Simulation summary

Task: estimate the r2SCAN, harmonic result for Ba₂Mg₃F₁₀ (space group C2/m).
Answer: min ω_opt(Γ) (r2SCAN, < 0 if imaginary) 52 1/cm, highest Γ-point phonon frequency without LO-TO splitting (r2SCAN) 537 1/cm, minimum r2SCAN phonon frequency at cell-doubling zone-boundary points (negative if imaginary) 32 1/cm, r2SCAN most negative phonon frequency (0 if no imaginary modes) 0 1/cm, highest phonon frequency calculated with r2SCAN 571 1/cm and first moment of the normalized r2SCAN phonon density of states 270 1/cm

Task: estimate the HSE06 result for ordered Mg₀.₇₅Cd₀.₂₅S (space group Pmn2₁).
Answer: net spin moment 0.0 μB/atom